| formula | symmetry | case | functional | remark | TDE for any surviving defect [eV] | threshold displacement energy for Frenkel pair formation (not necessarily involving the struck atom) [eV] |
|---|---|---|---|---|---|---|
| GaN | P63mc, no. 186 | Ga primary knock-on atom (PKA), 192-atom wurtzite supercell at 0 K, primary knock-on atom bound to 4 N, impulse approx. 3° from [0001] and 3° from aiming at a bonded neighbour, launch line offset 0.1 Å from the N atom 1.9 Å ahead | r2SCAN molecular dynamics | not checked against measurements | 41.0 | 41.0 |